Calculated properties

non-crystalline In-Zn oxide of metal composition In:Zn = 1:1, O atom (bonded to 2 In and 2 Zn; 3.09 Å from the defect) at an O vacancy holding one H (charge -1; as H on metal; the missing O was bonded to 1 In and 2 Zn; nearest metals Zn at 1.7 Å, Zn at 1.9 Å, In at 2.1 Å, Zn at 3.3 Å and Zn at 3.5 Å) / LAK on r2SCAN geometries (remark: such values missed their lab check; a learned potential made the glass; it may ionize in a larger cell; metals trap two of the electrons, and in HSE06 such forms are almost never as stable as charge +1) / ¹⁷O C_Q -0.87 MHz
Ru (P6$_3$/mmc, No. 194), Cu_Ru + N_i defect complex, 96-site cell, d$_{pair}$ = 4.46 Å, 1 host neighbor in common, CN(N–Ru) = 6 / r²SCAN (remark: not checked against measurements; may not be converged with the k-mesh) / E$_b$ (positive if bound) 0.048 eV
wurtzite-structure GaN containing 16.7 at.% beryllium and 16.7 at.% titanium relative to total cations, 0 GPa, Ga$_{32}$Be$_8$Ti$_8$N$_{48}$ quasirandom supercell, single configuration / r2SCAN+rVV10 / average length of bonds to Be 1.803 Å
a single Nb adatom at a close-packed step of Cu(100) / transition-state theory on RPBE with r2SCAN+rVV10's prefactor (remark: the same calculation in r2SCAN+rVV10 missed its lab check on barriers; the adatom is metastable, as it's lower once it enters or rearranges the surface; functionals disagree on its spin) / on-terrace surface-diffusion hopping rate per path at 25 °C 2000 s⁻¹ / on-terrace surface-diffusion hopping rate per path at 100 °C 140000 s⁻¹ / on-terrace surface-diffusion hopping rate per path at 250 °C 1.7e+07 s⁻¹ / on-terrace surface-diffusion hopping rate per path at 400 °C 2.5e+08 s⁻¹
amorphous Ga-Zn oxide (Ga:Zn = 5:1), Ga atom (bonded to 5 O at 1.86 to 2.04 Å) (the higher in coupling of 2 such), defect-free, quenched sample 8 / r2SCAN with semicore states (remark: such values missed their lab check; a learned potential made the glass) / ⁷¹Ga quadrupolar coupling constant C_Q 13.6 MHz
non-crystalline Ga-Zn oxide of metal composition Ga:Zn = 1:2, O atom (bonded to 4 Zn; 3.21 Å from the defect) at an O vacancy (charge +2; the missing O was bonded to 1 Ga and 2 Zn; nearest metals Zn at 2.4 Å, Ga at 2.4 Å, Zn at 3.0 Å, Zn at 3.2 Å and Zn at 3.5 Å) / r²SCAN (remark: not checked against measurements; a learned potential made the glass; without the cell's charged background, about 0.2 eV higher per unit of positive charge; with the core hole its sign may differ) / initial-state oxygen 1s core-electron binding energy minus its mean value in the film without defects 0.59 eV / change in the atom's initial-state O 1s binding energy on introducing the defect 0.35 eV
the aqueous cleavage of the In-O bond of In(OH)2(H2O)-OZn(OH)(H2O)2 (a cluster model of an oxide of In, Ga, Zn or Sn, such as IGZO or ITO) by HF, 3 further explicit waters, etchant at 1 mol/L, a path on which the metal first binds the new group / ωB97M-V/SMD//B3LYP-D4 (remark: this method missed its lab check; includes the metal's uptake of water; the metal may hold too few waters; forms with a further bridge, which can be much lower, were left out) / complexation free energy at 25 °C (reactant complex minus separated reactants) -42.1 kJ/mol / free energy of the In–F bond-forming transition state TS1 relative to the isolated reactants at 25 °C -21.3 kJ/mol / ΔG of the intermediate vs. separated reactants (bond intact, new ligand other than H2O on the metal, 25 °C) -45.2 kJ/mol / Gibbs free energy of TS2 (In–O bond cleavage) relative to the separated reactants at 25 °C -10.5 kJ/mol / Gibbs energy ΔG of the post-reactive complex relative to the reactants at infinite separation (25 °C) -28.3 kJ/mol
the reaction SiH3CH3* → SiH2CH3* + H* on Si-terminated CoSi2(111) precovered with 6.3 CH2CHCH2 per nm², 1.12 nm² cell / rev-vdW-DF2 (remark: this method missed its lab check on clean surfaces' barriers; the surface itself rearranges; the layer rearranges into a higher form than its reference, and a lower one may exist; the search may have missed a lower arrangement of the layer; no saddle was found on the path) / energy at the proposed path's maximum minus that of the non-interacting adsorbed products 1.53 eV
ferroelectric orthorhombic HfO$_2$, complex of a La atom occupying a Hf lattice site and a La atom occupying a Hf lattice site, lowest formation energy configuration for each q / HSE (remark: not checked against measurements) / V$_{rel}$ (q = 0) 27.2 Å³ / slope of the defect formation energy versus biaxial strain in the (001) plane (tensile positive) for charge state 0 -497 meV/% / strain coefficient of the formation energy for uniaxial stress along [100], tension positive, charge state q = 0 -140 meV/%
TaN (P-6m2), P trapped at a vacancy of Ta, P next to 2 N / PBEsol on rescaled r2SCAN geometries (remark: not checked against measurements; the small cell strains the interstitial, raising its energy) / ZPE-uncorrected E$_{bind}$(P_i–vacancy) with attraction taken as positive 6.11 eV / trapping energy of interstitial phosphorus at the vacancy (positive if trapping is favourable, including r2SCAN zero-point energy) 6.16 eV
rupture of the Si–N linkage upon H$_2$F$_3$⁻ attack on Si(NH$_2$)F$_2$–N(SiH$_3$)$_2$ (a molecular model of silicon nitride) in aqueous media, explicit solvation by 3 further H2O, 1 mol dm⁻³ etchant, by an associative mechanism / ωB97M-V/SMD//B3LYP-D4 (remark: this method missed its lab check; ωB97M-V's Si-N barriers are far below those from measured etch rates) / activation free energy at 25 °C (largest rise from the reactants or any earlier minimum) 34.9 kJ/mol / base-10 logarithm of the per-bond Eyring rate in s⁻¹ at 25 °C and an etchant concentration of 1 mol L⁻¹ 6.7 / log10 of the dilute-limit bimolecular TST rate constant per bond in M⁻¹ s⁻¹ at 25 °C 6.7
CH$_2$CH$_2$I adsorbed on Ir(111) precovered with 1.9 hfac per nm², 1.61 nm² cell, hfac: hexafluoroacetylacetonate / rev-vdW-DF2 / minimum adsorbate–surface C–Ir distance 2.15 Å / minimum adsorbate–surface I–Ir distance 2.70 Å / d$_{max}$(C-H) within the adsorbate 1.11 Å / internal C-C bond length of the adsorbate 1.48 Å / d_C–I of the adsorbed species 2.28 Å
sapphire (Al$_2$O$_3$), complex of a Cl atom occupying an O lattice site and a Zr atom occupying an Al lattice site, lowest formation energy configuration for each q / HSE (remark: the spin is unsure; the supercell may bias an open shell's anisotropy; not checked against measurements) / Fermi level above E$_V$ at which the stable charge state changes between +1 and 0, for a hydrostatic volume change of -1.5% 6.692 eV / Fermi level above E$_V$ at which the stable charge state changes between +1 and 0, for a hydrostatic volume change of +1.5% 6.592 eV / (+1/0) charge transition level above the VBM at -2% biaxial strain in the (001) plane 6.639 eV / (+1/0) charge transition level above the VBM at +2% biaxial strain in the (001) plane 6.402 eV / defect level E(+1/0) − E$_v$ in the most stable orientation, uniaxially stressed along [100] to -1% strain 6.638 eV / defect level E(+1/0) − E$_v$ in the most stable orientation, uniaxially stressed along [100] to +1% strain 6.607 eV
Mo diffusion along the coincidence interface of Rh(111) with Al-terminated α-Al2O3(0001), matched at 3:1 surface cells, rotated by 30°, Al2O3 strained by -2.2% and -2.2% / GGA-PBEsol (remark: the same calculation in r2SCAN missed its lab check; an idealized interface; the cell's two interfaces act on each other across the thin layer) / relative stability of substitutional Mo (energy above the lowest-energy Mo state there) 0.00 eV / relative energy of the substitutional Mo–vacancy pair on Rh sites, referenced to the most stable Mo state there 0.84 eV
solid C8H18Ge2 (SMILES [CH3][Ge]([CH3])([CH3])[C]#[C][Ge]([CH3])([CH3])[CH3]), molecular solid, P21/c, 2 f.u. per primitive cell, assumed isostructural with the silicon analogue / r2SCAN-D4//rev-vdW-DF2 (remark: the same calculation in rev-vdW-DF2 missed its lab check on differences between like compounds; melting and decomposition are ignored; a very soft mode may overstate the entropy and pressure) / log10 vapour pressure (Pa) at -50 °C -0.1
zinc-blende InAs (F-43m), interstitial Zn, charge +2, no free-carrier scattering, 1e20 defects/cm³, 300 K, relaxation-time approximation / r2SCAN + T-matrix and Boltzmann transport (remark: this method missed its lab check on dopants that give free carriers; the defect's scattering is probably a little low; the host's gap nearly or wholly closes in this functional) / ν at 50% cumulative κ$_L$ 0.91 THz / phonon mean free path at 50% cumulative thermal conductivity 420 nm
hydroxyl-terminated wurtzite ZnO(0001) with bridging OH at a surface density of 5.6 nm⁻², C atom (in C5H13InNO; bonded to 2 H, N and C) of the adsorbed product of the step O-InMe(dmp)* + H2O → O-In(OH)(dmp)* + CH4 (earlier: InMe2(dmp) binds at O-H and loses Me as CH4; dmp = 3-dimethylaminopropyl), adsorbate coverage of 0.92 per nm² / HSE06 ΔSCF on r2SCAN+rVV10 geometries (remark: its lab check passed, but had no case like this; the slab has an unscreened polarization field; the slab's own field lowers the top's lines by roughly 0.2 eV against the substrate's; the product may have lower forms) / C 1s core-level binding energy (CLBE, from the surface's pre-adsorption vacuum level, aligned to one measured peak) 289.55 eV
unsupported 6-cation-layer ZrO$_2$ (100) slab cleaved from the centrosymmetric orthorhombic Pbcn phase, indexed to lattice parameters 5.0, 5.6 and 5.2 Å, clean slab with relaxed in-plane lattice vectors, areas of the bulk-truncated slab / r2SCAN+rVV10 (remark: not checked against measurements; the Pbcn crystal isn't quite a minimum; the film left that phase as it relaxed, and what it became depends on the search) / cation layer 1 effective coordination number (layers numbered from the surface, mean of top and bottom) 5.2 / cation layer 2 effective coordination number (layers numbered from the surface, mean of top and bottom) 6.7 / cation layer 3 effective coordination number (layers numbered from the surface, mean of top and bottom) 6.7
gas-phase conversion of TaBr$_3$Cl$_2$ to TaBr$_2$Cl$_3$ via protonolysis by HCl with release of HBr / r2SCAN-D4//ωB97X-D3(BJ) (remark: the same calculation in ωB97M-V missed its lab check on activation energies) / activation enthalpy at 298 K relative to the separated reactants on the singlet surface 1.6 kJ/mol
monoclinic (P21/c) HfO2 with Sr on 6.25% of the cation sites and compensating vacancies on 3.12% of the O sites, with the dopants filling adjacent cation planes in turn, normal to the polar phase's c axis, stress-free, Hf30Sr2O62 cell / r²SCAN (remark: not checked against measurements) / ΔE vs. Pca2_1 -47.9 meV per formula unit
cubic O$_3$Y$_2$, Ge atom occupying an Y lattice site, on Y bonded to 6 O at 2.28 Å on average, magnetization 0 μB per cell at charge +1 and 1 μB per cell at charge 0 / r²SCAN (remark: one charge is never the lowest (negative U); the host also self-traps holes; such energies were too low in their lab check) / vertical luminescence energy for valence-band hole capture, initial defect charge 0 1.15 eV
4H-SiC (P63mc), Al on C's site, on the quasi-cubic site of C, net spin 2 μB at charge +3 and 1 μB at charge +2 / HSE (remark: the spin is unsure; the same atoms are lower as another defect; such energies were too low in their lab check) / vertical transition energy for radiative electron capture, initial charge state +3 2.03 eV / vertical electron photoionization energy of the defect in charge state +2 2.92 eV / vertical luminescence energy for valence-band hole capture, initial defect charge +2 0.22 eV / vertical excitation energy from the VBM to the defect level, initial charge state +3 1.12 eV
gaseous WO2Cl, name: chlorodioxotungsten / G0W0@ωB97X-D3(BJ)//ωB97X-D3(BJ) (remark: not checked against measurements) / binding energy of occupied level 13 counted down from the HOMO, degenerate levels counted once 25.7 eV / binding energy of occupied level 14 counted down from the HOMO, degenerate levels counted once 28.6 eV / binding energy of occupied level 15 counted down from the HOMO, degenerate levels counted once 29.1 eV
adsorbate-free NiAl(110), ordered monolayer of the thiol C11H25NS (R-SH → RS* + ½ H2, R = 11-aminoundecyl) / BEEF-vdW on rev-vdW-DF2 geometries (remark: this kind of calculation missed its lab check) / surface coverage giving the lowest energy per molecule, out of 3.46 and 4.33 4.33 molecules/nm²